Fe2VAl [Fm-3m] | r²SCAN | theoretical band gap E_g: 0.2 eV
Cs3Li2CuTe3 [Cmme, No. 67] | r2SCAN+rVV10 | net spin moment: 0.0 μ_B/atom
Mn13(As3O6)4(OH)14 [P-1, No. 2] | r2SCAN+U+rVV10 | bulk modulus B_0: 23 GPa
Co3Be2Si [P-3m1], (10-12) surface, no spin | r²SCAN | WF: 5.0 eV
thallium indium disulfide (TlInS2) [P212121, No. 19], cadmium-for-indium substitution (Cd_In) | a hydrogen-like model (on r2SCAN+rVV10's band mass) (remark: a hydrogen-like estimate) | depth of the impurity acceptor level above the top of the valence band: 0.04 eV | depth of the defect's deepest level from the nearer band edge: 0.04 eV
CuZn14Ga3Al6TaV7N32 [P1, No. 1], lithium-for-zinc substitution (Li_Zn) | the study of a defect (r2SCAN, against HSE06's band edges, with one trapped carrier's self-interaction removed) | defect formation enthalpy at mid-gap E_F under the growth conditions most favourable to the defect: 0.57 eV
Fe4GaAl3 [Pmmm, No. 47], (001) facet | r²SCAN | surface energy: 1.7 J/m²
BiGaO3 [Cmc21, No. 36] | r2SCAN, without spin-orbit coupling, over all directions | conduction-band effective mass: 1.02 mₑ